Computed values

DFT-HSE06 predicts that Bi on P's site in zinc-blende AlP [F-43m] has a shortest Bi–Al bond length, q = +1 of 2.61 Å, a bismuth displacement from the lattice site in the +1 charge state of 0.09 Å, a shortest Bi–Al bond length, q = 0 of 2.58 Å and a bismuth displacement from the lattice site in the 0 charge state of 0.00 Å.